compound & space group & case & method & result \\
\hline
Cd2HfZrN4 & P2/m & - & HISS+SOC & B$_0$ 206 GPa \\
Hf4MgN2Se & P-6m2 & - & LAK & theoretical energy band gap 0.0 eV \\
tetragonal HfMnGa & I4mm & - & DFT (PBEsol) & theoretical density 11.15 g/cm³; mean NN distance 2.623 Å; unit cell dimension a 3.198 Å; c 8.827 Å; mean bond length between the Hf site and its 14 nearest neighbours 2.894 Å \\
cubic zinc fluorotitanate (ZnTiF$_6$) & Fm$\bar{3}$m & at 4 GPa & vdW-DF2 & average volume per atom 15 Å^3/atom \\